First-principles data

DFT (PBEsol) run on orthorhombic TiMoSiGe in #25 finished: a = 2.965 Å, unit-cell edge length b = 7.910 Å, unit-cell edge length c = 5.134 Å, density ρ = 6.744 g/cc, average distance from each atom to its closest neighbor = 2.587 Å
MACE-MPA-0 (machine-learned potential) run on orthorhombic Y2Ti3MnAl4C2 in #69 (remark: not the ground state) finished: min. optical phonon freq. at Γ (imag. as negative) = -38.86 cm-1
r²SCAN+SOC run on BeSiSb2 in I-42d finished: calculated Eg = 0.45 eV
PET-MAD-S 1.6 (machine-learned potential) run on SnZrCl6 in R-3, -0.8% uniaxial strain along [0001] finished: volume per atom = 27.9 A^3/atom
DFT (PBEsol) run on rhombohedral MgCd2Hg2Se5 in #160 (remark: without LO-TO splitting) finished: maximum zone-center phonon frequency (no LO-TO splitting) = 284 cm-1
PET-OMAD-S+D3(BJ) (machine-learned potential) run on monoclinic sulfuric acid in #15, at 3 gigapascals (remark: without LO-TO splitting) finished: maximum zone-center phonon frequency (no LO-TO splitting) = 2634 cm-1
HISS run on trigonal PbCdSnS3 in #156, (0001) plane strained biaxially by +1.5% (remark: without LO-TO splitting) finished: maximum zone-center phonon frequency (no LO-TO splitting) = 253 cm-1
DFT (PBEsol) run on ScBiSbInO6 in R3, at 2 GPa finished: static dielectric constant ε0 = 26.5
LAK run on monoclinic Ti2Al3Ag3 in #6 (remark: doubtful: it includes the strain energy of another functional's geometry) finished: energy of mixing ΔE_mix (reference states: TiAg3 and TiAl3, both in space group P63/mmc) = -13.73 meV atom⁻¹
r2SCAN meta-GGA run on orthorhombic Ba3Ca4O7 in #71 (remark: doubtful) finished: hole effective mass (harmonic mean over directions) = 0.914 mₑ
PET-OMat-S (machine-learned potential) run on In2Ga3AsP4 in Imm2 finished: formation energy = -0.31 eV atom⁻¹
r2SCAN meta-GGA run on rhombohedral ordered Ge0.75Si0.25 in #160, (0001) plane strained biaxially by +1% finished: out-of-plane strain ε⊥ for the (0001) orientation = -0.321 %
r2SCAN meta-GGA run on B2 ruthenium monosilicide, under +3.38% shear between [110] and [001] (remark: without LO-TO splitting) finished: maximum zone-center phonon frequency (no LO-TO splitting) = 278 cm-1
DFT (PBEsol) run on monoclinic K2SnSeTe in #11 (remark: doubtful) finished: average high-frequency dielectric constant = 6.801, n∞ (orientational average) = 2.608
DFT (PBEsol) run on RhAu in Fddd finished: net spin moment = 0.41 μ_B/atom
DFT-LDA run on tetragonal ordered Nb0.2Ta0.8 in #139, lattice fixed to that of NbW4 finished: density of states within about 0.2 eV of the Fermi energy = 1.236 states/eV per atom